We ran DFT-r2SCAN on In2SiS in P3m1 and found that its shear modulus G is 18 GPa and its modulus of elasticity in tension is 47 GPa.
We ran DFT-r2SCAN on monoclinic Ba3Pb3Ti5GeO18 in Cm, #8 and found that its shear modulus G is 52 GPa and its modulus of elasticity in tension is 127 GPa.
We ran DFT-r2SCAN on K8Al2O7 in P21/c and found that its shear modulus G is 17 GPa and its modulus of elasticity in tension is 46 GPa.
We ran DFT-PBEsol on NbReSi in P-62m and found that its shear modulus G is 126 GPa and its modulus of elasticity in tension is 326 GPa.
When orthorhombic Sr-Pb compound SrPb2 in Pnma, #62 is calculated with DFT-r2SCAN, the shear modulus G is 12 GPa and the modulus of elasticity in tension is 31 GPa.
We ran r2SCAN+rVV10 on alphaII-vanadyl phosphate and found that its shear modulus G is 52 GPa and its modulus of elasticity in tension is 119 GPa.
We ran DFT-r2SCAN on tetragonal cesium copper nickel selenide (Cs2Cu5NiSe6) in P-4m2, #115 and found that its shear modulus G is 22 GPa and its modulus of elasticity in tension is 58 GPa.
When Ba3SiO in Pnma is calculated with r2SCAN+rVV10, the shear modulus G is 23 GPa and the modulus of elasticity in tension is 59 GPa.
When Bi4Sc2In6Ga4O21 in Cm is calculated with DFT-r2SCAN, the shear modulus G is 48 GPa and the modulus of elasticity in tension is 128 GPa.
When hexagonal nickel zinc nitride (Ni3ZnN) in P6_3/mmc, #194 is calculated with DFT-r2SCAN, the shear modulus G is 57 GPa and the modulus of elasticity in tension is 156 GPa.
When monoclinic FePdSb2Te2 in P2_1, #4 is calculated with DFT-r2SCAN, the shear modulus G is 45 GPa and the modulus of elasticity in tension is 114 GPa.
When orthorhombic Tm-Fe-Al compound TmFe6Al6 in Immm, #71 is calculated with DFT-r2SCAN, the shear modulus G is 89 GPa and the modulus of elasticity in tension is 214 GPa.
We ran r2SCAN+rVV10 on rhombohedral InTe (indium monotelluride) in R3m, #160 and found that its shear modulus G is 14 GPa and its modulus of elasticity in tension is 34 GPa.
When hexagonal barium tin oxide (Ba3SnO) in P6_3/mmc, #194 is calculated with DFT-r2SCAN, the shear modulus G is 26 GPa and the modulus of elasticity in tension is 62 GPa.
When tetragonal zirconium tin oxide (ZrSn2O6) in P4_2/mnm, #136 is calculated with DFT-PBEsol, the shear modulus G is 89 GPa and the modulus of elasticity in tension is 232 GPa.
We ran r2SCAN+rVV10 on monoclinic ZrPo3 in P2_1/m, #11 and found that its shear modulus G is 16 GPa and its modulus of elasticity in tension is 43 GPa.
When tetragonal calcium platinum silicide (CaPt3Si) in P4mm, #99 is calculated with DFT-r2SCAN, the shear modulus G is 61 GPa and the modulus of elasticity in tension is 162 GPa.
We ran DFT-r2SCAN on Rb10Cu2Cd3Sn3Sb2 in Cmcm and found that its shear modulus G is 7 GPa and its modulus of elasticity in tension is 17 GPa.
We ran DFT-PBEsol on tetragonal Co3P (tricobalt phosphide) in P4/nmm, #129 and found that its shear modulus G is 115 GPa and its modulus of elasticity in tension is 298 GPa.
When trigonal ZrBeBC in P-3m1, #164 is calculated with DFT-r2SCAN, the shear modulus G is 200 GPa and the modulus of elasticity in tension is 461 GPa.
When Ba2ZrPoO6 in Fm-3m is calculated with DFT-r2SCAN, the shear modulus G is 78 GPa and the modulus of elasticity in tension is 197 GPa.
We ran r2SCAN+rVV10 on LuCuZnTe3 in R3m and found that its shear modulus G is 26 GPa and its modulus of elasticity in tension is 67 GPa.
When KAlH4 in Pnma is calculated with r2SCAN+rVV10, the shear modulus G is 8 GPa and the modulus of elasticity in tension is 21 GPa.
We ran DFT-r2SCAN on trigonal copper platinum telluride (CuPtTe2) in P-3m1, #164 and found that its shear modulus G is 24 GPa and its modulus of elasticity in tension is 66.6 GPa.
We ran r2SCAN+rVV10 on tetragonal barium lead selenide (BaPb4Se5) in I4/m, #87 and found that its shear modulus G is 24 GPa and its modulus of elasticity in tension is 62 GPa.
When cubic sodium aluminum silicide (Na4Al4Si19) in I-43m, #217 is calculated with DFT-r2SCAN, the shear modulus G is 40 GPa and the modulus of elasticity in tension is 103 GPa.
We ran r2SCAN+rVV10 on AgGa3Sb2Te2 in P-4m2 and found that its shear modulus G is 23 GPa and its modulus of elasticity in tension is 61 GPa.
When Sc2MgB6 in Pmma is calculated with DFT-r2SCAN, the shear modulus G is 179 GPa and the modulus of elasticity in tension is 405 GPa.
When monoclinic Y-Ga-Pb compound Y5Ga2Pb13 in P2/m, #10 is calculated with DFT-r2SCAN, the shear modulus G is 15 GPa and the modulus of elasticity in tension is 42 GPa.
When K2OsO4 in Pbam is calculated with r2SCAN+rVV10, the shear modulus G is 29 GPa and the modulus of elasticity in tension is 77 GPa.
When monoclinic lithium vanadium oxide (Li2VO3) in C2/c, #15 is calculated with r2SCAN+U, the shear modulus G is 48 GPa and the modulus of elasticity in tension is 122 GPa.
We ran DFT-r2SCAN on tetragonal Sc2TeO6 (scandium tellurate) in P4_2/mnm, #136 and found that its shear modulus G is 96 GPa and its modulus of elasticity in tension is 247 GPa.